Relaxed structures from a DFT study of a neutral S atom on Si's site in clean Si(001)-2×1, strained by −3.0% in its plane

They can include metastable forms and reference structures, such as a clean host or a free molecule. Learned potentials proposed many of the starting structures, and made any amorphous part.

A slab (H32SSi223, net moment 2 μB), relaxed in r2SCAN+rVV10 with the first 64 atoms held:
256
Lattice="14.9135 0 0 0 14.9135 0 0 0 32.5" pbc="T T F"
H 1.111 1.864 6
H 2.618 1.864 6
H 4.839 1.864 6
H 6.346 1.864 6
H 8.568 1.864 6
H 10.074 1.864 6
H 12.296 1.864 6
H 13.803 1.864 6
H 1.111 5.593 6
H 2.618 5.593 6
H 4.839 5.593 6
H 6.346 5.593 6
H 8.568 5.593 6
H 10.074 5.593 6
H 12.296 5.593 6
H 13.803 5.593 6
H 1.111 9.321 6
H 2.618 9.321 6
H 4.839 9.321 6
H 6.346 9.321 6
H 8.568 9.321 6
H 10.074 9.321 6
H 12.296 9.321 6
H 13.803 9.321 6
H 1.111 13.049 6
H 2.618 13.049 6
H 4.839 13.049 6
H 6.346 13.049 6
H 8.568 13.049 6
H 10.074 13.049 6
H 12.296 13.049 6
H 13.803 13.049 6
Si 0 1.864 6.993
Si 3.728 1.864 6.993
Si 7.457 1.864 6.993
Si 11.185 1.864 6.993
Si 0 5.593 6.993
Si 3.728 5.593 6.993
Si 7.457 5.593 6.993
Si 11.185 5.593 6.993
Si 0 9.321 6.993
Si 3.728 9.321 6.993
Si 7.457 9.321 6.993
Si 11.185 9.321 6.993
Si 0 13.049 6.993
Si 3.728 13.049 6.993
Si 7.457 13.049 6.993
Si 11.185 13.049 6.993
Si 0 0 8.38
Si 3.728 0 8.38
Si 7.457 0 8.38
Si 11.185 0 8.38
Si 0 3.728 8.38
Si 3.728 3.728 8.38
Si 7.457 3.728 8.38
Si 11.185 3.728 8.38
Si 0 7.457 8.38
Si 3.728 7.457 8.38
Si 7.457 7.457 8.38
Si 11.185 7.457 8.38
Si 0 11.185 8.38
Si 3.728 11.185 8.38
Si 7.457 11.185 8.38
Si 11.185 11.185 8.38
Si 1.865 0.002 9.767
Si 13.05 0 9.771
Si 1.865 3.728 9.766
Si 5.592 3.727 9.77
Si 9.321 3.727 9.763
Si 13.049 3.728 9.772
Si 1.865 7.456 9.766
Si 5.593 7.458 9.77
Si 9.321 7.458 9.763
Si 13.049 7.457 9.772
Si 1.865 11.182 9.767
Si 5.591 11.187 9.77
Si 9.321 11.187 9.763
Si 13.05 11.188 9.77
Si 5.592 14.912 9.771
Si 9.321 14.912 9.763
Si 9.322 1.862 11.147
Si 9.322 5.592 11.145
Si 9.323 9.323 11.145
Si 1.861 13.048 11.15
Si 1.867 1.867 11.157
Si 5.589 1.863 11.161
Si 13.05 1.864 11.163
Si 1.864 5.592 11.153
Si 5.591 5.592 11.16
Si 13.05 5.592 11.163
Si 1.868 9.316 11.157
Si 5.589 9.322 11.16
Si 13.054 9.324 11.16
Si 5.589 13.049 11.164
Si 9.319 13.049 11.15
Si 13.047 13.05 11.164
Si 0.007 1.864 12.548
Si 7.462 1.855 12.536
Si 11.176 1.862 12.543
Si 0.007 5.591 12.548
Si 3.723 5.591 12.548
Si 7.464 5.592 12.538
Si 11.175 5.593 12.544
Si 0.008 9.32 12.548
Si 7.463 9.331 12.535
Si 11.181 9.328 12.538
Si 0.005 13.048 12.546
Si 3.716 13.049 12.546
Si 7.461 13.049 12.544
Si 11.174 13.051 12.546
Si 3.726 1.867 12.556
Si 3.727 9.315 12.556
Si 0.005 -0.001 13.935
Si 7.461 -0.001 13.935
Si 11.163 0.001 13.938
Si 0.015 3.728 13.938
Si 3.722 3.738 13.95
Si 7.473 3.722 13.919
Si 11.179 3.729 13.932
Si 0.011 7.455 13.937
Si 7.468 7.463 13.915
Si 11.18 7.461 13.924
Si 0.012 11.184 13.937
Si 3.711 11.184 13.936
Si 7.469 11.186 13.935
Si 11.172 11.187 13.934
Si 3.704 14.912 13.938
Si 3.718 7.443 13.951
Si 13.041 -0.001 15.3
Si 5.619 3.711 15.309
Si 9.315 3.705 15.336
Si 13.049 3.724 15.303
Si 5.616 7.467 15.307
Si 9.315 7.493 15.323
Si 13.045 7.458 15.301
Si 5.591 11.188 15.296
Si 9.32 11.192 15.349
Si 13.047 11.185 15.3
Si 5.583 14.907 15.298
Si 9.308 -0.001 15.351
Si 1.867 3.724 15.357
Si 1.861 7.456 15.357
Si 1.862 11.184 15.353
Si 1.852 14.911 15.353
Si 9.395 5.607 16.649
Si 5.575 1.852 16.687
Si 13.042 1.86 16.682
Si 5.561 5.589 16.666
Si 13.031 5.591 16.674
Si 5.575 9.328 16.681
Si 9.321 9.329 16.749
Si 13.043 9.321 16.681
Si 5.581 13.046 16.682
Si 13.043 13.049 16.679
Si 1.852 1.86 16.755
Si 9.317 1.861 16.756
Si 1.872 5.59 16.75
Si 1.853 9.321 16.754
Si 1.854 13.047 16.754
Si 9.312 13.052 16.755
Si 3.748 1.854 18.112
Si 7.408 1.88 18.097
Si 11.215 1.857 18.108
Si 14.866 1.863 18.111
Si 3.769 5.589 18.139
S 7.409 5.584 18.103
Si 11.202 5.596 18.12
Si 14.87 5.587 18.108
Si 3.75 9.318 18.109
Si 7.411 9.301 18.086
Si 11.216 9.32 18.107
Si 14.867 9.323 18.109
Si 3.753 13.048 18.106
Si 7.408 13.042 18.104
Si 14.867 13.045 18.107
Si 11.215 13.053 18.104
Si 7.408 0.005 19.5
Si 3.741 3.714 19.503
Si 11.21 3.723 19.49
Si 14.822 3.726 19.502
Si 3.781 7.461 19.509
Si 7.403 7.478 19.539
Si 11.255 7.461 19.505
Si 14.862 7.453 19.489
Si 3.752 11.183 19.494
Si 7.368 11.165 19.505
Si 11.213 11.188 19.489
Si 14.826 11.184 19.502
Si 3.791 14.906 19.506
Si 11.251 14.91 19.506
Si 14.865 14.91 19.494
Si 7.35 3.678 19.579
Si 1.824 3.722 20.788
Si 9.304 3.754 20.787
Si 9.337 7.413 20.781
Si 1.858 7.45 20.785
Si 1.834 11.181 20.779
Si 9.294 11.184 20.771
Si 1.868 14.908 20.782
Si 9.326 14.908 20.779
Si 5.515 3.731 21.021
Si 13.005 3.731 20.994
Si 5.586 7.427 21.004
Si 13.071 7.452 20.997
Si 5.548 11.175 20.992
Si 13.007 11.184 20.99
Si 5.608 14.907 20.994
Si 13.069 14.911 20.994
Si 9.288 1.864 22.132
Si 1.844 9.317 22.146
Si 9.283 9.311 22.116
Si 1.852 13.043 22.147
Si 1.844 1.855 22.152
Si 1.846 5.587 22.153
Si 9.307 5.586 22.195
Si 9.306 13.043 22.151
Si 5.573 1.849 22.427
Si 13.035 1.865 22.414
Si 13.032 5.59 22.424
Si 5.577 9.311 22.414
Si 13.03 9.321 22.412
Si 5.579 13.041 22.419
Si 13.037 13.046 22.417
Si 5.569 5.584 22.452
Si 3.611 1.736 23.709
Si 11.067 1.764 23.679
Si 0.074 1.979 23.707
Si 7.537 1.972 23.696
Si 0.077 5.471 23.707
Si 7.528 5.455 23.733
Si 3.602 5.707 23.719
Si 11.088 5.718 23.732
Si 3.614 9.189 23.698
Si 11.056 9.199 23.668
Si 0.072 9.437 23.701
Si 7.538 9.411 23.686
Si 0.083 12.928 23.697
Si 7.535 12.914 23.703
Si 3.62 13.162 23.702
Si 11.079 13.166 23.701
Si 2.732 11.178 24.449
Si 10.186 11.183 24.446
Si 8.419 14.898 24.449
Si 2.718 3.718 24.464
Si 10.184 3.737 24.463
Si 8.424 7.439 24.471
Si 0.965 7.456 24.456
Si 0.962 14.91 24.467
Si 10.623 0.016 25.206
Si 0.517 3.723 25.241
Si 7.985 3.701 25.248
Si 3.164 7.457 25.247
Si 10.631 7.48 25.241
Si 0.53 11.182 25.231
Si 7.985 11.159 25.218
Si 3.167 14.903 25.241

A slab (H32SSi223), relaxed in r2SCAN+rVV10 with the first 64 atoms held:
256
Lattice="14.9135 0 0 0 14.9135 0 0 0 32.5" pbc="T T F"
H 1.111 1.864 6
H 2.618 1.864 6
H 4.839 1.864 6
H 6.346 1.864 6
H 8.568 1.864 6
H 10.074 1.864 6
H 12.296 1.864 6
H 13.803 1.864 6
H 1.111 5.593 6
H 2.618 5.593 6
H 4.839 5.593 6
H 6.346 5.593 6
H 8.568 5.593 6
H 10.074 5.593 6
H 12.296 5.593 6
H 13.803 5.593 6
H 1.111 9.321 6
H 2.618 9.321 6
H 4.839 9.321 6
H 6.346 9.321 6
H 8.568 9.321 6
H 10.074 9.321 6
H 12.296 9.321 6
H 13.803 9.321 6
H 1.111 13.049 6
H 2.618 13.049 6
H 4.839 13.049 6
H 6.346 13.049 6
H 8.568 13.049 6
H 10.074 13.049 6
H 12.296 13.049 6
H 13.803 13.049 6
Si 0 1.864 6.993
Si 3.728 1.864 6.993
Si 7.457 1.864 6.993
Si 11.185 1.864 6.993
Si 0 5.593 6.993
Si 3.728 5.593 6.993
Si 7.457 5.593 6.993
Si 11.185 5.593 6.993
Si 0 9.321 6.993
Si 3.728 9.321 6.993
Si 7.457 9.321 6.993
Si 11.185 9.321 6.993
Si 0 13.049 6.993
Si 3.728 13.049 6.993
Si 7.457 13.049 6.993
Si 11.185 13.049 6.993
Si 0 0 8.38
Si 3.728 0 8.38
Si 7.457 0 8.38
Si 11.185 0 8.38
Si 0 3.728 8.38
Si 3.728 3.728 8.38
Si 7.457 3.728 8.38
Si 11.185 3.728 8.38
Si 0 7.457 8.38
Si 3.728 7.457 8.38
Si 7.457 7.457 8.38
Si 11.185 7.457 8.38
Si 0 11.185 8.38
Si 3.728 11.185 8.38
Si 7.457 11.185 8.38
Si 11.185 11.185 8.38
Si 1.865 0 9.764
Si 5.594 0.001 9.773
Si 9.32 -0.001 9.766
Si 13.05 -0.001 9.771
Si 1.865 3.727 9.765
Si 5.596 3.728 9.776
Si 9.317 3.724 9.768
Si 13.049 3.725 9.772
Si 1.864 7.458 9.765
Si 5.59 7.459 9.763
Si 9.323 7.455 9.757
Si 13.049 7.455 9.773
Si 1.864 11.188 9.764
Si 5.595 11.192 9.771
Si 9.317 11.184 9.771
Si 13.049 11.185 9.772
Si 1.86 5.593 11.148
Si 9.341 5.603 11.147
Si 1.857 9.323 11.148
Si 1.865 1.863 11.151
Si 5.594 1.867 11.169
Si 9.326 1.864 11.155
Si 13.052 1.862 11.165
Si 5.573 5.606 11.161
Si 13.055 5.59 11.162
Si 5.567 9.315 11.154
Si 9.335 9.305 11.153
Si 13.051 9.319 11.163
Si 5.592 13.05 11.168
Si 9.324 13.047 11.155
Si 13.052 13.049 11.164
Si 1.865 13.051 11.151
Si 0.01 1.862 12.548
Si 3.721 1.861 12.548
Si 7.469 1.881 12.547
Si 7.463 5.548 12.492
Si 0.01 5.59 12.549
Si 3.712 5.585 12.548
Si 11.187 5.584 12.548
Si 0.006 9.322 12.55
Si 3.71 9.33 12.546
Si 7.45 9.367 12.491
Si 7.466 13.032 12.546
Si 0.01 13.05 12.547
Si 3.72 13.053 12.548
Si 11.181 13.05 12.548
Si 11.182 1.86 12.55
Si 11.184 9.325 12.552
Si 0.013 -0.001 13.938
Si 3.713 0 13.942
Si 7.471 -0.001 13.941
Si 0.021 3.726 13.937
Si 3.717 3.724 13.938
Si 11.182 3.723 13.941
Si 0.016 7.456 13.933
Si 3.733 7.458 13.919
S 7.468 7.458 13.917
Si 11.157 7.453 13.925
Si 0.02 11.187 13.937
Si 3.717 11.191 13.939
Si 11.181 11.189 13.94
Si 11.172 14.911 13.943
Si 7.479 3.746 13.963
Si 7.474 11.168 13.963
Si 5.592 0.002 15.302
Si 5.592 3.72 15.306
Si 13.06 3.725 15.304
Si 13.038 7.456 15.306
Si 5.591 11.197 15.308
Si 13.059 11.187 15.304
Si 13.05 14.912 15.304
Si 1.862 -0.001 15.357
Si 1.87 3.725 15.357
Si 9.337 3.718 15.364
Si 9.394 7.445 15.444
Si 1.88 7.455 15.357
Si 5.553 7.464 15.359
Si 1.869 11.188 15.356
Si 9.336 11.19 15.361
Si 9.32 14.909 15.357
Si 5.599 1.86 16.69
Si 13.054 1.861 16.685
Si 5.623 5.576 16.686
Si 13.055 5.59 16.681
Si 5.616 9.345 16.692
Si 13.053 9.322 16.681
Si 13.054 13.049 16.686
Si 5.597 13.058 16.691
Si 1.869 1.862 16.758
Si 9.326 1.855 16.764
Si 1.874 5.59 16.754
Si 9.319 5.562 16.779
Si 1.872 9.322 16.751
Si 9.314 9.338 16.768
Si 1.868 13.05 16.758
Si 9.324 13.051 16.765
Si 3.77 1.861 18.112
Si 7.426 1.864 18.115
Si 11.229 1.859 18.112
Si 14.882 1.864 18.11
Si 3.777 5.604 18.102
Si 7.427 5.579 18.133
Si 11.237 5.594 18.114
Si 14.884 5.589 18.108
Si 3.769 9.313 18.106
Si 7.426 9.33 18.129
Si 11.229 9.314 18.107
Si 14.883 9.321 18.106
Si 7.423 13.047 18.116
Si 11.228 13.049 18.113
Si 14.881 13.045 18.111
Si 3.768 13.055 18.113
Si 3.812 0.001 19.511
Si 7.426 -0.001 19.503
Si 3.779 3.733 19.49
Si 7.386 3.716 19.521
Si 11.229 3.725 19.498
Si 14.843 3.727 19.503
Si 3.819 7.457 19.506
Si 7.427 7.456 19.503
Si 11.266 7.456 19.506
Si 14.884 7.456 19.492
Si 3.773 11.184 19.493
Si 7.382 11.193 19.519
Si 11.223 11.183 19.497
Si 14.842 11.182 19.503
Si 11.271 14.911 19.508
Si 14.884 14.912 19.496
Si 1.888 0.001 20.782
Si 1.856 3.733 20.773
Si 9.313 3.725 20.786
Si 1.891 7.457 20.776
Si 9.347 7.457 20.785
Si 1.852 11.186 20.777
Si 9.309 11.187 20.786
Si 9.348 14.911 20.783
Si 5.629 0 21.003
Si 5.565 3.725 21.004
Si 13.028 3.724 20.996
Si 5.631 7.456 21.004
Si 13.087 7.455 20.993
Si 5.563 11.185 21.003
Si 13.025 11.18 20.994
Si 13.089 14.909 20.997
Si 1.869 1.87 22.141
Si 1.87 5.593 22.145
Si 1.873 9.323 22.142
Si 1.867 13.051 22.149
Si 9.329 1.861 22.151
Si 9.326 5.591 22.151
Si 9.326 9.322 22.15
Si 9.328 13.05 22.154
Si 5.596 1.863 22.429
Si 13.059 1.86 22.421
Si 5.597 5.59 22.427
Si 13.055 5.59 22.418
Si 5.598 9.321 22.426
Si 13.055 9.318 22.419
Si 5.597 13.048 22.426
Si 13.058 13.044 22.42
Si 3.634 1.748 23.705
Si 11.101 1.739 23.705
Si 0.104 1.98 23.697
Si 7.559 1.978 23.708
Si 0.1 5.469 23.702
Si 7.558 5.471 23.707
Si 3.636 5.711 23.707
Si 11.099 5.709 23.704
Si 3.637 9.202 23.703
Si 11.098 9.201 23.705
Si 0.103 9.433 23.698
Si 7.558 9.441 23.707
Si 0.1 12.923 23.707
Si 7.557 12.929 23.71
Si 3.637 13.168 23.706
Si 11.1 13.165 23.706
Si 10.206 3.724 24.45
Si 2.737 3.73 24.457
Si 0.994 7.45 24.455
Si 8.453 7.455 24.453
Si 2.743 11.185 24.455
Si 10.203 11.184 24.455
Si 0.983 14.908 24.463
Si 8.451 14.91 24.463
Si 3.187 0.001 25.235
Si 0.535 3.723 25.239
Si 8.009 3.725 25.239
Si 3.194 7.458 25.24
Si 10.652 7.455 25.239
Si 0.543 11.176 25.238
Si 8.004 11.184 25.243
Si 10.655 14.91 25.241
